Computed values

- Al(111) without adsorbates, recoil ejection of Al from the surface, kick 25° from the outward normal at a random open azimuth to the Al atom, which has 9 Al-Al bonds to the surface and is outermost, 0.83 nm² cell at 0 K, one trajectory after a recoil of 5.38 eV: r2SCAN molecular dynamics magnetic moment within the Al's atomic spheres (at 75.45 fs) 0.00 μB, magnetic moment within the Al's atomic spheres (at 92.78 fs) 0.00 μB, magnetic moment within the Al's atomic spheres (at 115.39 fs) 0.09 μB, magnetic moment within the Al's atomic spheres (at 140.2 fs) 0.12 μB